We ran scalar-relativistic Hartree-Fock on an isolated pair of neutral Ti and Au atoms (lowest electronic state found, relative to the separate atoms) (remark: not checked against measurements) and found that its interaction energy (0.3 Å apart) is 9752.1 eV, its interaction energy (0.35 Å apart) is 6530.6 eV, its interaction energy (0.4 Å apart) is 4475.2 eV, its interaction energy (0.45 Å apart) is 3149.0 eV, its interaction energy (0.5 Å apart) is 2280.8 eV and its interaction energy (0.6 Å apart) is 1270.4 eV. When an isolated pair of neutral Kr and Te atoms (lowest electronic state found, relative to the separate atoms) is calculated with scalar-relativistic r2SCAN (remark: not checked against measurements), the interaction energy (2.2 Å apart) is 2.738 eV, the interaction energy (2.4 Å apart) is 1.603 eV, the interaction energy (2.6 Å apart) is 1.208 eV, the interaction energy (2.8 Å apart) is 0.630 eV, the interaction energy (3 Å apart) is 0.306 eV and the interaction energy (3.25 Å apart) is 0.110 eV. We ran scalar-relativistic Hartree-Fock on a free pair of neutral chromium and mercury atoms (lowest state found, E(AB) − E(A) − E(B)) (remark: not checked against measurements) and found that its interaction energy (1.3 Å apart) is 54.95 eV, its interaction energy (1.4 Å apart) is 37.87 eV, its interaction energy (1.5 Å apart) is 26.45 eV, its interaction energy (1.6 Å apart) is 18.63 eV, its interaction energy (1.8 Å apart) is 8.942 eV and its interaction energy (2 Å apart) is 4.330 eV. We ran scalar-relativistic LDA on a free pair of neutral zinc and strontium atoms (lowest state found, E(AB) − E(A) − E(B)) (remark: not checked against measurements) and found that its interaction energy (0.6 Å apart) is 1025.7 eV, its interaction energy (0.7 Å apart) is 564.7 eV, its interaction energy (0.8 Å apart) is 324.9 eV, its interaction energy (0.9 Å apart) is 197.8 eV, its interaction energy (1 Å apart) is 125.8 eV and its interaction energy (1.1 Å apart) is 82.24 eV. When a free pair of neutral magnesium and palladium atoms (lowest state found, E(AB) − E(A) − E(B)) is calculated with scalar-relativistic CCSD(T) (remark: not checked against measurements), the interaction energy (2 Å apart) is -0.814 eV and the interaction energy (2.2 Å apart) is -1.355 eV. When an isolated pair of neutral Sc and Hg atoms (lowest electronic state found, relative to the separate atoms) is calculated with scalar-relativistic CCSD(T) (remark: not checked against measurements), the interaction energy (1.8 Å apart) is 8.991 eV, the interaction energy (2 Å apart) is 4.643 eV, the interaction energy (2.2 Å apart) is 2.254 eV, the interaction energy (2.4 Å apart) is 1.062 eV, the interaction energy (2.6 Å apart) is 0.446 eV and the interaction energy (2.8 Å apart) is 0.156 eV. We ran scalar-relativistic MP2 on a free pair of neutral iodine and xenon atoms (lowest state found, E(AB) − E(A) − E(B)) (remark: not checked against measurements) and found that its interaction energy (2.4 Å apart) is 2.973 eV, its interaction energy (2.6 Å apart) is 1.415 eV, its interaction energy (2.8 Å apart) is 0.636 eV, its interaction energy (3 Å apart) is 0.258 eV, its interaction energy (3.25 Å apart) is 0.053 eV and its interaction energy (3.5 Å apart) is -0.021 eV. We ran scalar-relativistic LDA on an isolated pair of neutral Ar and Ag atoms (lowest electronic state found, relative to the separate atoms) (remark: not checked against measurements) and found that its interaction energy (0.6 Å apart) is 880.5 eV, its interaction energy (0.7 Å apart) is 524.9 eV, its interaction energy (0.8 Å apart) is 310.0 eV, its interaction energy (0.9 Å apart) is 188.5 eV, its interaction energy (1 Å apart) is 119.0 eV and its interaction energy (1.1 Å apart) is 77.30 eV. When a single gas-phase pair of neutral Ca atoms (lowest state found, E(AB) − E(A) − E(B)) is calculated with scalar-relativistic PBE0 (remark: not checked against measurements), the interaction energy (1.8 Å apart) is 6.908 eV, the interaction energy (2 Å apart) is 4.181 eV, the interaction energy (2.2 Å apart) is 2.809 eV, the interaction energy (2.4 Å apart) is 2.028 eV, the interaction energy (2.6 Å apart) is 1.535 eV and the interaction energy (2.8 Å apart) is 0.983 eV. We ran scalar-relativistic r2SCAN on a free pair of neutral beryllium and oxygen atoms (lowest state found, E(AB) − E(A) − E(B)) (remark: not checked against measurements) and found that its interaction energy (1.2 Å apart) is -4.410 eV. We ran scalar-relativistic PBE0 on a free pair of neutral magnesium and germanium atoms (lowest state found, E(AB) − E(A) − E(B)) (remark: not checked against measurements) and found that its interaction energy (0.5 Å apart) is 767.0 eV, its interaction energy (0.6 Å apart) is 452.7 eV, its interaction energy (0.7 Å apart) is 269.9 eV, its interaction energy (0.8 Å apart) is 160.5 eV, its interaction energy (0.9 Å apart) is 98.57 eV and its interaction energy (1 Å apart) is 63.09 eV. When an isolated pair of neutral Y and Nb atoms (lowest electronic state found, relative to the separate atoms) is calculated with scalar-relativistic Hartree-Fock (remark: not checked against measurements), the interaction energy (0.3 Å apart) is 9836.7 eV, the interaction energy (0.4 Å apart) is 4678.7 eV, the interaction energy (0.45 Å apart) is 3353.8 eV, the interaction energy (0.5 Å apart) is 2392.6 eV, the interaction energy (0.6 Å apart) is 1319.0 eV and the interaction energy (0.7 Å apart) is 794.0 eV. We ran scalar-relativistic CCSD(T) on a free pair of neutral molybdenum and tantalum atoms (lowest state found, E(AB) − E(A) − E(B)) (remark: not checked against measurements; lacks spin-orbit coupling, which matters here) and found that its interaction energy (1.2 Å apart) is 73.77 eV, its interaction energy (1.3 Å apart) is 42.13 eV and its interaction energy (1.8 Å apart) is -2.176 eV. We ran scalar-relativistic MP2 on a free pair of neutral neon and tungsten atoms (lowest state found, E(AB) − E(A) − E(B)) (remark: not checked against measurements; lacks spin-orbit coupling, which matters here) and found that its interaction energy (0.8 Å apart) is 193.5 eV, its interaction energy (0.9 Å apart) is 119.7 eV, its interaction energy (1 Å apart) is 76.48 eV, its interaction energy (1.1 Å apart) is 49.69 eV, its interaction energy (1.2 Å apart) is 32.76 eV and its interaction energy (1.3 Å apart) is 21.66 eV. We ran scalar-relativistic MP2 on a free pair of neutral selenium and tungsten atoms (lowest state found, E(AB) − E(A) − E(B)) (remark: not checked against measurements; lacks spin-orbit coupling, which matters here) and found that its interaction energy (1 Å apart) is 192.2 eV, its interaction energy (1.1 Å apart) is 121.5 eV, its interaction energy (1.2 Å apart) is 78.15 eV, its interaction energy (1.3 Å apart) is 49.26 eV, its interaction energy (1.4 Å apart) is 29.48 eV and its interaction energy (1.5 Å apart) is 16.58 eV. When an isolated pair of neutral Sb and Lu atoms (lowest electronic state found, relative to the separate atoms) is calculated with scalar-relativistic Hartree-Fock (remark: not checked against measurements), the interaction energy (0.9 Å apart) is 438.7 eV, the interaction energy (1 Å apart) is 281.0 eV, the interaction energy (1.1 Å apart) is 185.7 eV, the interaction energy (1.2 Å apart) is 124.5 eV, the interaction energy (1.3 Å apart) is 84.15 eV and the interaction energy (1.4 Å apart) is 57.36 eV. When a free pair of neutral yttrium and tantalum atoms (lowest state found, E(AB) − E(A) − E(B)) is calculated with scalar-relativistic CCSD(T) (remark: not checked against measurements; lacks spin-orbit coupling, which matters here), the interaction energy (1.1 Å apart) is 140.0 eV, the interaction energy (1.2 Å apart) is 89.42 eV, the interaction energy (1.3 Å apart) is 57.46 eV, the interaction energy (1.4 Å apart) is 36.22 eV, the interaction energy (1.5 Å apart) is 22.21 eV and the interaction energy (1.6 Å apart) is 13.11 eV. We ran scalar-relativistic r2SCAN on a free pair of neutral magnesium and cadmium atoms (lowest state found, E(AB) − E(A) − E(B)) (remark: not checked against measurements) and found that its interaction energy (0.2 Å apart) is 10391.2 eV, its interaction energy (0.25 Å apart) is 6383.3 eV, its interaction energy (0.3 Å apart) is 4208.0 eV, its interaction energy (0.35 Å apart) is 2937.1 eV, its interaction energy (0.4 Å apart) is 2100.0 eV and its interaction energy (0.45 Å apart) is 1512.8 eV. When an isolated pair of neutral Ca and Zn atoms (lowest electronic state found, relative to the separate atoms) is calculated with scalar-relativistic r2SCAN (remark: not checked against measurements), the interaction energy (1.8 Å apart) is 5.276 eV, the interaction energy (2 Å apart) is 2.997 eV, the interaction energy (2.2 Å apart) is 1.665 eV, the interaction energy (2.4 Å apart) is 0.952 eV, the interaction energy (2.6 Å apart) is 0.555 eV and the interaction energy (2.8 Å apart) is 0.194 eV. When a free pair of neutral hydrogen and antimony atoms (lowest state found, E(AB) − E(A) − E(B)) is calculated with scalar-relativistic PBE0 (remark: not checked against measurements), the interaction energy (0.25 Å apart) is 675.0 eV, the interaction energy (0.3 Å apart) is 456.4 eV, the interaction energy (0.35 Å apart) is 315.9 eV, the interaction energy (0.4 Å apart) is 223.8 eV, the interaction energy (0.45 Å apart) is 162.5 eV and the interaction energy (0.5 Å apart) is 120.8 eV. We ran scalar-relativistic PBE0 on a free pair of neutral niobium and xenon atoms (lowest state found, E(AB) − E(A) − E(B)) (remark: not checked against measurements) and found that its interaction energy (0.8 Å apart) is 641.5 eV, its interaction energy (0.9 Å apart) is 412.7 eV, its interaction energy (1 Å apart) is 275.5 eV, its interaction energy (1.1 Å apart) is 187.4 eV, its interaction energy (1.2 Å apart) is 128.9 eV and its interaction energy (1.3 Å apart) is 89.74 eV. We ran scalar-relativistic r2SCAN on a free pair of neutral aluminum and molybdenum atoms (lowest state found, E(AB) − E(A) − E(B)) (remark: not checked against measurements) and found that its interaction energy (1.8 Å apart) is 2.621 eV, its interaction energy (2 Å apart) is 0.427 eV, its interaction energy (2.2 Å apart) is -0.720 eV and its interaction energy (2.4 Å apart) is -1.108 eV. When a free pair of neutral neon and osmium atoms (lowest state found, E(AB) − E(A) − E(B)) is calculated with scalar-relativistic CCSD(T) (remark: not checked against measurements; lacks spin-orbit coupling, which matters here), the interaction energy (0.9 Å apart) is 128.2 eV, the interaction energy (1 Å apart) is 81.49 eV, the interaction energy (1.1 Å apart) is 51.79 eV, the interaction energy (1.2 Å apart) is 32.94 eV, the interaction energy (1.3 Å apart) is 21.13 eV and the interaction energy (1.4 Å apart) is 13.85 eV. We ran scalar-relativistic Hartree-Fock on a free pair of neutral iron and lead atoms (lowest state found, E(AB) − E(A) − E(B)) (remark: not checked against measurements; lacks spin-orbit coupling, which matters here) and found that its interaction energy (1 Å apart) is 198.0 eV, its interaction energy (1.1 Å apart) is 131.4 eV, its interaction energy (1.2 Å apart) is 88.47 eV, its interaction energy (1.3 Å apart) is 59.36 eV, its interaction energy (1.4 Å apart) is 39.93 eV and its interaction energy (1.5 Å apart) is 26.80 eV. We ran scalar-relativistic Hartree-Fock on a free pair of neutral lithium and gallium atoms (lowest state found, E(AB) − E(A) − E(B)) (remark: not checked against measurements) and found that its interaction energy (0.07 Å apart) is 11314.3 eV, its interaction energy (0.1 Å apart) is 6625.7 eV, its interaction energy (0.125 Å apart) is 4621.6 eV, its interaction energy (0.15 Å apart) is 3366.4 eV, its interaction energy (0.2 Å apart) is 1923.7 eV and its interaction energy (0.25 Å apart) is 1180.2 eV. We ran scalar-relativistic MP2 on an isolated pair of neutral Be and N atoms (lowest electronic state found, relative to the separate atoms) (remark: not checked against measurements) and found that its interaction energy (0.25 Å apart) is 470.6 eV, its interaction energy (0.3 Å apart) is 312.0 eV, its interaction energy (0.35 Å apart) is 215.2 eV, its interaction energy (0.4 Å apart) is 154.1 eV, its interaction energy (0.45 Å apart) is 114.2 eV and its interaction energy (0.5 Å apart) is 87.29 eV. When an isolated pair of neutral Ca and Ta atoms (lowest electronic state found, relative to the separate atoms) is calculated with scalar-relativistic CCSD(T) (remark: not checked against measurements; lacks spin-orbit coupling, which matters here), the interaction energy (1.6 Å apart) is 11.92 eV, the interaction energy (1.8 Å apart) is 5.269 eV, the interaction energy (2 Å apart) is 2.609 eV and the interaction energy (2.4 Å apart) is 0.488 eV. When an isolated pair of neutral Zr and Nb atoms (lowest electronic state found, relative to the separate atoms) is calculated with scalar-relativistic MP2 (remark: not checked against measurements), the interaction energy (0.3 Å apart) is 10004.9 eV, the interaction energy (0.5 Å apart) is 2425.5 eV, the interaction energy (0.6 Å apart) is 1342.0 eV, the interaction energy (0.7 Å apart) is 805.0 eV, the interaction energy (0.8 Å apart) is 498.2 eV and the interaction energy (0.9 Å apart) is 307.4 eV. We ran scalar-relativistic MP2 on a free pair of neutral beryllium and indium atoms (lowest state found, E(AB) − E(A) − E(B)) (remark: not checked against measurements) and found that its interaction energy (0.4 Å apart) is 793.8 eV, its interaction energy (0.45 Å apart) is 583.4 eV, its interaction energy (0.5 Å apart) is 441.9 eV, its interaction energy (0.6 Å apart) is 267.1 eV, its interaction energy (0.7 Å apart) is 161.0 eV and its interaction energy (0.8 Å apart) is 98.33 eV. We ran scalar-relativistic PBE0 on a free pair of neutral cesium and bismuth atoms (lowest state found, E(AB) − E(A) − E(B)) (remark: not checked against measurements) and found that its interaction energy (0.4 Å apart) is 9530.1 eV, its interaction energy (0.45 Å apart) is 6721.9 eV, its interaction energy (0.5 Å apart) is 4900.3 eV, its interaction energy (0.6 Å apart) is 2736.1 eV, its interaction energy (0.7 Å apart) is 1604.2 eV and its interaction energy (0.8 Å apart) is 993.0 eV. We ran scalar-relativistic LDA on an isolated pair of neutral I and Pt atoms (lowest electronic state found, relative to the separate atoms) (remark: not checked against measurements) and found that its interaction energy (0.9 Å apart) is 522.9 eV, its interaction energy (1 Å apart) is 329.8 eV and its interaction energy (1.1 Å apart) is 208.8 eV. We ran scalar-relativistic LDA on a free pair of neutral nitrogen and palladium atoms (lowest state found, E(AB) − E(A) − E(B)) (remark: not checked against measurements) and found that its interaction energy (0.45 Å apart) is 883.6 eV, its interaction energy (0.5 Å apart) is 656.2 eV, its interaction energy (0.6 Å apart) is 359.2 eV, its interaction energy (0.7 Å apart) is 195.4 eV, its interaction energy (0.8 Å apart) is 108.0 eV and its interaction energy (0.9 Å apart) is 60.56 eV.